DFT results

Task: estimate the GGA-PBEsol result for MgZn3O4 (P3m1) (-3% uniaxial strain along [0001]).
Answer: mean transverse strain ε_trans 1.004 %

Task: estimate the GGA-PBEsol result for Li2Co3TaO8 (No. 166) (ε_[0001] = +2%, uniaxial).
Answer: mean transverse strain ε_trans -0.483 %

Task: estimate the PBE+D3(BJ) result for Bi2Sb2S3Se3 (R3m) (+1% uniaxial strain along [1-100]).
Answer: mean transverse strain ε_trans -0.335 %

Q: What does GGA-PBEsol give for LaH2F (No. 191) (ε_[11-20] = -2%, uniaxial)?
A: The mean transverse strain ε_trans is 0.338 %.

Q: What does GGA-PBEsol give for hexagonal lanthanum oxide (ε_[11-20] = +1%, uniaxial)?
A: The mean transverse strain ε_trans is -0.413 %.

Q: What does GGA-PBE give for LaY2LuO6 (No. 156) (ε_[0001] = +3%, uniaxial)?
A: The mean transverse strain ε_trans is -0.725 %.

Task: estimate the GGA-PBE result for MnPtTe2 (No. 164) (ε_[11-20] = -0.75%, uniaxial).
Answer: mean transverse strain ε_trans 0.426 %

Q: What does GGA-PBEsol give for PbCaSb4O12 (No. 162) (ε_[1-100] = -1%, uniaxial)?
A: The mean transverse strain ε_trans is 0.371 %.

Q: What does GGA-PBEsol give for Li4SrSe2I2 (No. 123) (ε_[110] = -2%, uniaxial)?
A: The mean transverse strain ε_trans is 0.533 %.

Q: What does GGA-PBEsol give for Mg4SnSiO8 (No. 156) (ε_[0001] = +1%, uniaxial)?
A: The mean transverse strain ε_trans is -0.259 %.

Task: estimate the GGA-PBEsol result for wurtzite zinc oxide (ε_[11-20] = +1.5%, uniaxial).
Answer: mean transverse strain ε_trans -0.563 %

Task: estimate the r2SCAN meta-GGA result for CaCu2O2 (No. 141) (ε_[110] = +0.8%, uniaxial).
Answer: mean transverse strain ε_trans -0.221 %

Task: estimate the GGA-PBEsol result for Hf4Zr3N7 (No. 166) (ε_[0001] = +0.5%, uniaxial).
Answer: mean transverse strain ε_trans -0.146 %

Task: estimate the r2SCAN meta-GGA result for high quartz (silica) (ε_[1-100] = +1.5%, uniaxial).
Answer: mean transverse strain ε_trans -0.487 %

Task: estimate the GGA-PBEsol result for PbSi5 (P3m1) (-2.4% uniaxial strain along [0001]).
Answer: mean transverse strain ε_trans 0.549 %

Task: estimate the r2SCAN meta-GGA result for HfTaMoC3 (No. 164) (ε_[11-20] = -1.5%, uniaxial).
Answer: mean transverse strain ε_trans 0.358 %

Q: What does r2SCAN meta-GGA give for HfWN2 (No. 187) (ε_[1-100] = -3%, uniaxial)?
A: The mean transverse strain ε_trans is 1.064 %.

Task: estimate the r2SCAN meta-GGA result for Hf4TiC2N3 (No. 160) (ε_[0001] = -1.5%, uniaxial).
Answer: mean transverse strain ε_trans 0.325 %

Q: What does rev-vdW-DF2 give for W2Se3Te (P3m1) (-3% uniaxial strain along [11-20])?
A: The mean transverse strain ε_trans is 0.533 %.

Task: estimate the GGA-PBEsol result for GeSiO4 (No. 82) (ε_[001] = +2%, uniaxial).
Answer: mean transverse strain ε_trans -0.830 %

Task: estimate the GGA-PBEsol result for LiInO2 (lithium indium oxide) (No. 141) (ε_[001] = -1%, uniaxial).
Answer: mean transverse strain ε_trans 0.216 %

Q: What does r²SCAN+D3(BJ) give for Mg3H4O5 (No. 164) (ε_[1-100] = +1%, uniaxial)?
A: The mean transverse strain ε_trans is -0.196 %.

Task: estimate the GGA-PBE result for NiCu2Zn (No. 123) (ε_[110] = +0.8%, uniaxial).
Answer: mean transverse strain ε_trans -0.239 %

Q: What does GGA-PBEsol give for w-indium nitride (ε_[0001] = -0.5%, uniaxial)?
A: The mean transverse strain ε_trans is 0.141 %.

Q: What does GGA-PBEsol give for Sc2GaN3 (I4/mmm) (-1.2% uniaxial strain along [001])?
A: The mean transverse strain ε_trans is 0.353 %.

Q: What does GGA-PBE give for In3GaS6 (No. 146) (ε_[11-20] = -0.75%, uniaxial)?
A: The mean transverse strain ε_trans is 0.273 %.

Task: estimate the GGA-PBE result for CaTi4S8 (No. 166) (ε_[11-20] = -1%, uniaxial).
Answer: mean transverse strain ε_trans 0.242 %

Q: What does r2SCAN meta-GGA give for Ba3Si6N2O12 (No. 147) (ε_[1-100] = +2%, uniaxial)?
A: The mean transverse strain ε_trans is -0.497 %.

Task: estimate the GGA-PBE result for Y3Al2 (No. 136) (ε_[001] = -1.2%, uniaxial).
Answer: mean transverse strain ε_trans 0.339 %

Q: What does GGA-PBEsol give for TiTa4NbC6 (No. 156) (ε_[0001] = +2.4%, uniaxial)?
A: The mean transverse strain ε_trans is -0.602 %.

Task: estimate the PBE+D3(BJ) result for CdI2-type tin diselenide (ε_[0001] = -2.25%, uniaxial).
Answer: mean transverse strain ε_trans 0.349 %

Task: estimate the r²SCAN+D3(BJ) result for NbReS2Se2 (No. 187) (ε_[1-100] = -2%, uniaxial).
Answer: mean transverse strain ε_trans 0.714 %